Simulation summary

We ran RPBE//r2SCAN+rVV10 on a neutral N atom on Si's site in H-saturated 4H-SiC(11-20) (cell cross-section 1.07 nm² parallel to the surface) (remark: r2SCAN+rVV10 missed its lab check; includes a rearrangement of the surface; the dopant has lost some of that site's bonds) and found that its segregation energy from the fifth atomic layer to the surface layer (negative if favourable) is -2.41 eV, its segregation energy from the fifth to the second atomic layer (negative if favourable) is -0.70 eV, its segregation energy from the fifth to the third atomic layer (negative if favorable) is -0.10 eV and its segregation energy from layer 5 to layer 4, negative if favorable is -0.06 eV.
We ran r2SCAN on a Zn atom (bonded to 4 O; 3.36 Å from the defect) at an O vacancy (charge 0; the missing O was bonded to 3 Ga; nearest metals Ga at 1.4 Å, Ga at 2.2 Å, Ga at 2.8 Å, Zn at 3.3 Å and Ga at 3.3 Å) in amorphous ternary oxide containing gallium and zinc in a mole ratio of 2 to 1 (remark: such values missed their lab check; a learned potential made the glass) and found that its C_Q (e²qQ/h) of ⁶⁷Zn is 20.5 MHz and its η_Q is 0.57.
When one N atom replacing one O atom in amorphous Ga-Zn oxide (Ga:Zn atomic ratio 1:2) (site: O, original coordination: 2 Ga (1.89, 1.95 Å) + 2 Zn (2.09, 2.15 Å), Fermi level: CBM, reference states: ½N2 and ½O2) is calculated with DD-PBE0 (remark: a learned potential made the glass; not checked against measurements, and a related check on crystals missed; one site in one model; may include the glass's own relaxation), the E_form, charge state +1 is 5.52 eV and the E_form, charge state -1 is 2.64 eV.
We ran PBEsol on the band of the Si-O stretch of OH bonded to Si (mixed with the bend of OH bonded to Si; motion of the slab's own bonds; the lower in wavenumber of 2 such; 3 modes per cell) at the reacting site before the step O-HfCl3* + glycol → O-HfCl2(OCH2CH2OH)* + HCl (earlier: HfCl4 binds at O-H and loses Cl as HCl) on α-cristobalite SiO2(101) with 4.9 single silanols per nm² (1.6 nm² cell) (remark: such values missed their lab check in r2SCAN+rVV10) and found that its ω_harm (intensity-weighted mean) is 905 cm-1.